{"compound": "Hf2PdH2", "space_group": "I4/mmm", "method": "HSE06 hybrid DFT", "computed electronic band gap [eV]": 0.00}
{"compound": "CaCo2Si2N", "space_group": "I4/mmm", "system": "B atom occupying a N lattice site, 1 in 5", "method": "optPBE-vdW", "remark": "doubtful: it includes the strain energy of another functional's geometry", "substitutional energy [eV]": 3.11}
{"compound": "MgCdHgTe3 (magnesium cadmium mercury telluride)", "space_group": "Cm", "system": "(010) slab, 6.9 Å film", "method": "HSEsol", "computed lowest direct bandgap [eV]": 2.205}
{"compound": "V4InC2Sb", "space_group": "P-6m2", "system": "Zn atom occupying an In lattice site, 1 in 4", "method": "HSE06 hybrid DFT", "density of electronic states g(E) within roughly 0.4 eV on either side of the Fermi level [states/eV per atom]": 0.497}
{"compound": "Zr2Rh2Ag", "space_group": "P4/mbm", "system": "Hf substituting for Zr, 1 in 12", "method": "SG4", "remark": "doubtful: it includes the strain energy of another functional's geometry", "substitutional energy [eV]": -0.11}
{"compound": "Hf-Zr-V compound HfZrV4", "space_group": "F-43m", "system": "neutral Hf vacancy defect, 24-atom cell", "method": "r2SCAN meta-GGA", "density of electronic states g(E) within roughly 0.4 eV on either side of the Fermi level [states/eV per atom]": 1.362}
{"compound": "Hf3PTe3", "space_group": "P21/m", "system": "neutral Te interstitial, 28-atom cell", "method": "DFT (PBEsol)", "density of electronic states g(E) within roughly 0.4 eV on either side of the Fermi level [states/eV per atom]": 0.395}
{"compound": "Rh-Co-Ni compound RhCo5Ni2", "space_group": "Pmmn", "system": "(100) slab, 6.0 Å film", "method": "PET-OMat-S (machine-learned potential)", "surface energy per unit area [J m⁻²]": 2.05}
{"compound": "Li2PbO3 (lithium lead oxide)", "space_group": "C2/c", "system": "(010) slab, 9.3 Å film", "method": "r2SCAN meta-GGA", "surface energy per unit area [J m⁻²]": 1.47}
{"compound": "Hf2Pt2Se5Te3", "space_group": "Pm", "system": "neutral F interstitial defect, 24-atom cell, from the pure elements", "method": "HSE06+D3(BJ)", "remark": "doubtful: it includes the strain energy of another functional's geometry", "energy of formation [eV]": -2.09}
{"compound": "Al2PAs", "space_group": "R-3m", "method": "r²SCAN+D4", "V/N [Å3/atom]": 16.9}
{"compound": "ZnHfO3 (zinc hafnium oxide)", "space_group": "Pnma", "method": "DFT (PBEsol)", "CBM effective mass [m_0]": 0.35}
{"compound": "Bi8Se3 (bismuth selenide)", "space_group": "C2/m", "system": "Br atom occupying a Se lattice site (6-fold site), 1 in 9", "method": "HSE06+D3(BJ)", "computed widest gap in the density of states around E_F [eV]": 0.212, "computed E_LUMO − E_HOMO [eV]": 0.000}
{"compound": "Fe2Co3Ge (iron cobalt germanide)", "space_group": "P-3m1", "method": "PET-OMat-S (machine-learned potential)", "G_H [GPa]": 72.35, "VRH Young's modulus [GPa]": 189.9, "elastic stiffness c11 [GPa]": 293.4, "elastic stiffness c12 [GPa]": 115.5, "elastic stiffness c13 [GPa]": 97.97, "elastic stiffness c33 [GPa]": 309.4}
{"compound": "MgN6", "space_group": "Fddd", "method": "DFT (PBEsol)", "remark": "doubtful: it relaxed to a cell whose proportions differ from the given one's by over 8%", "polycrystalline shear wave velocity [km s⁻¹]": 2.110, "Θ_D (elastic) [K]": 267.8}
{"compound": "In2AlPAs2(100) surface", "space_group": "I-4m2", "system": "8.3 Å film", "method": "HSE06 hybrid DFT", "E_vac − E_VBM [eV]": 5.56}
{"compound": "RhMn3Te8", "space_group": "R-3m", "method": "MACE-MPA-0 (machine-learned potential)", "remark": "doubtful: it includes the strain energy of another functional's geometry", "E_f [eV atom⁻¹]": -0.30}
{"compound": "W-Co-Al compound WCo2Al", "space_group": "P4/mmm", "system": "(110) slab, 3.8 Å film", "method": "SOGGA", "E_vac − E_F [eV]": 4.61}
{"compound": "Sc-Zr-Al compound Sc2ZrAl5", "space_group": "I4/mmm", "system": "(100) slab, 8.2 Å film", "method": "mBEEF", "density of electronic states g(E) within roughly 0.2 eV on either side of the Fermi level [states/eV per atom]": 0.470}
{"compound": "VNbO4 (vanadium niobium oxide)", "space_group": "P-421m", "system": "H atom occupying an O lattice site (next to 2 Nb and 1 V), 12.5% H", "method": "r2SCAN meta-GGA", "density of electronic states g(E) within roughly 0.4 eV on either side of the Fermi level [states/eV per atom]": 0.242, "spin polarization ratio near the Fermi energy [%]": 97.09, "M_tot per cell [μ_B]": 5, "max. atomic spin moment m_s [μ_B]": 2.123}
{"compound": "OsBiSe", "space_group": "P21/c", "system": "(010) surface, 16.0 Å film", "method": "HISS", "computed lowest direct bandgap [eV]": 0.986}
{"compound": "TiPbO4", "space_group": "I41md", "system": "neutral Ti vacancy, 24-atom cell", "method": "SOGGA", "remark": "doubtful: the cell's symmetry or starting geometry may have kept it from a lower structure", "M_tot per cell [μ_B]": 4}
{"compound": "La4GeAs2", "space_group": "I-42d", "system": "Al atom occupying an As lattice site, 1 in 8", "method": "SevenNet-l3i5 (machine-learned potential)", "substitutional energy [eV]": 2.70}
{"compound": "Pb4F7I", "space_group": "Cmcm", "system": "neutral Pb vacancy (4-fold site), 24-atom cell, from the pure elements", "method": "SCAN+rVV10", "remark": "doubtful: it includes the strain energy of another functional's geometry", "energy of formation [eV]": 5.63}
{"compound": "Hf3V2Se9Te", "space_group": "P3m1", "system": "Bi atom occupying a vanadium lattice site (next to 6 Se), 1 in 6", "method": "r2SCAN meta-GGA", "density of electronic states g(E) within roughly 0.4 eV on either side of the Fermi level [states/eV per atom]": 0.282, "spin polarization ratio near the Fermi energy [%]": 62.36, "M_tot per cell [μ_B]": 4.577, "max. atomic spin moment m_s [μ_B]": 1.534}
{"compound": "Ti-Ni compound TiNi7", "space_group": "P-6m2", "method": "DFT (PBEsol)", "density of electronic states g(E) within roughly 0.4 eV on either side of the Fermi level [states/eV per atom]": 1.387, "spin polarization ratio near the Fermi energy [%]": -23.41, "max. atomic spin moment m_s [μ_B]": 0.364}
{"compound": "InTaOBr4", "space_group": "C2", "system": "ultrathin sheet, 4 layers", "method": "rVV10", "CBM effective mass [m_0]": 0.47}
{"compound": "ZnBi2MnO6 (zinc bismuth manganese oxide)", "space_group": "R3", "system": "neutral O vacancy defect (3-fold site), 30-atom cell, from the pure elements", "method": "DFT (PBEsol)", "energy of formation [eV]": 3.51}
{"compound": "Pt-Pd-Zn compound Pt5Pd2Zn", "space_group": "I4/mmm", "system": "Al atom occupying a Pt lattice site (next to 8 Pt and 4 Zn), 1 in 25", "method": "r²SCAN+SOC", "remark": "doubtful: it includes the strain energy of another functional's geometry", "substitutional energy [eV]": -2.24}
{"compound": "Nb-Au compound NbAu2", "space_group": "I4/mmm", "method": "r²SCAN+D3(BJ)-ATM", "density of electronic states g(E) within roughly 0.4 eV on either side of the Fermi level [states/eV per atom]": 0.654}
{"compound": "Co-Pd-Ni compound Co5Pd2Ni", "space_group": "R3m", "system": "Cu atom occupying a Co lattice site (site 4 of 5), 20% Cu", "method": "DFT (PBEsol)", "cell parameter a [Å]": 2.563, "c-axis length [Å]": 49.62, "doped-site bond distance d_avg, averaged over the 12 nearest neighbours [Å]": 2.534, "atomic volume change ΔΩ/Ω_0 [%]": 1.052}
{"compound": "VSe2 (vanadium selenide)", "space_group": "R3m", "system": "ultrathin sheet, 2 layers", "method": "r²SCAN+D3(BJ)", "remark": "doubtful", "E_vac − E_CBM [eV]": 5.25}